Compound	Symmetry	Case	Theory	Bader charge of Ga (ground state) [e]	Change in the Bader charge of Ga (from the perfect crystal) [e]
zinc-blende GaAs	F-43m	As on Ga's site, charge 0, atom: Ga with 4 As at 2.45 Å, 4.0 Å from the defect	r²SCAN	0.67	0.00